First-principles data

formula, method, remark, 0 K thermochemical threshold energy [eV]
gas-phase ion-pair formation e⁻ + Ge(OMe) → Ge⁻ + OCH3⁺ (rearranged) + e⁻, r2SCAN-D4//ωB97X-D3(BJ), not checked against measurements, 9.60
gas-phase dissociative ionization e⁻ + Ga(CH2Ph)Cl2 → Ga(CH2Ph)Cl⁺ + Cl + 2 e⁻, PBE0-D3(BJ)//ωB97X-D3(BJ), not checked against measurements, 10.98
gas-phase dissociative electron attachment e⁻ + AlF3(OMe2) → AlF2(OMe2)⁻ (as loosely held pieces) + F, ωB97M-V//ωB97X-D3(BJ), not checked against measurements, 5.82
gas-phase reaction e + MoHF → MoF + H⁺ + 2e, B2GP-PLYP-D3(BJ)//ωB97X-D3(BJ), not checked against measurements, 16.10